TaWMo4 (Cmmm), -3% biaxial strain in the (010) plane by r²SCAN → largest Mo–ligand distance in the first coordination shell 2.732 Å, perpendicular strain ε_⊥ along the (010) normal 2.251 %